Within DFT (LDA), trigonal Mg2PbHgTe4 in P3m1 is found to have an atomic volume of 35.1 A^3/atom.
Within DFT-r2SCAN, monoclinic Li6YLuAs4 in C2/m (ε_biax = +3% in the (100) plane) (remark: without LO-TO splitting) is found to have a highest Γ-point phonon frequency of 433 cm-1.
monoclinic PbSi5 in C2/m was studied in DFT-r2SCAN, where its atomic volume equals 22.9 A^3/atom.
Within rVV10, YAlCl6 in C2 (remark: without LO-TO splitting) is found to have a highest Γ-point phonon frequency of 345 cm-1.